DFT results

Al2 Ga1 N6 Sc1 Y2 (C2) | optB88-vdW (remark: doubtful: it includes the strain energy of another functional's geometry) | energy of mixing from YScAlN3 and YGaAlN3 in the Imm2 structure: 7.218 meV/atom